First-principles data

With r2SCAN, we obtain for AlB2-type hafnium diboride (r2SCAN structure) a mean Fermi velocity v_F of 10.3 ×10⁵ m/s.

With HSE06-D3(BJ)//r2SCAN+rVV10, we obtain for the ligand transfer F* + TiCl4 → Cl* + TiFCl3, which hands Cl to a top Zr atom (originally bonded to 5 F and 3 O) on m-ZrO₂(1̄11) fluorinated to 18.0 F per nm² (1.33 nm² cell) (remark: not checked against measurements; other bonds change too; the product has a lower form; the starting site has a lower form; the surface is metastable, as it has a lower form) an energy of reaction between the separated reactants and the separated products of 0.90 eV and a product desorption energy of 1.55 eV.